{"compound": "cubic SrTiO3", "space_group": "Pm-3m", "system": "+2% uniaxial strain along [110], other dimensions held", "method": "HSE06", "computed electronic band gap [eV]": 3.2, "experiment": "unstrained SrTiO3 (Pm-3m): band gap 3.2 eV (298 K)"}